Calculated properties

## F at the Σ3 [1-10] symmetric tilt grain boundary with (111) boundary plane in bcc W, 1.44 solute atoms per nm²
GGA-PBEsol results
remark: the same calculation in r2SCAN missed its lab check
segregation energy at the most stable site, relative to the most stable site in bulk W (negative = bound): -2.79 eV